Calculated properties

Crystal	Symmetry	Functional	Surface energy [J/m2]
(1$\bar{1}$1) Tl$_2$SiSe$_3$ surface	P$\bar{1}$, No. 2	r²SCAN	0.13